Simulation summary

r2SCAN, with independent particles gives TlSc2InTe3Se (R3m) a film's extinction coefficient k at 365 nm of 2.18 and a film's refractive index n at 365 nm of 3.69.